Hg2Mg2Te3Se (Cm)
functional: SevenNet-0 (machine-learned potential)
mean atomic volume: 33.7 Å^3/atom